Simulation summary

We ran HSE06 on titanium incorporated on the vanadium sublattice in orthorhombic Rb2LiVS4 (Fddd) (on 1 of 4 sublattice sites) (remark: doubtful: the k-mesh, or the interpolation on it, may be too coarse) and found that its theoretical widest gap near the Fermi level is 2.517 eV, its net spin moment of the cell is 0.000 μB and its largest spin moment on one atom is 0.006 μB.

We ran HSE12+SOC on an ultrathin sheet of rhombohedral SbSeCl (R-3m) (3-layer slab) (remark: doubtful) and found that its ionization potential is 6.89 eV.

We ran MACE-MPA-0 (machine-learned potential) on monoclinic CsRbSc2S4 (Pm) and found that its energy of mixing from CsScS2 and RbScS2 in the R3m structure is 4.654 meV/atom.

We ran HSE06 on monoclinic TaW2Mo4(010) surface (Cm) (6.3 Å slab) and found that its work function is 4.01 eV.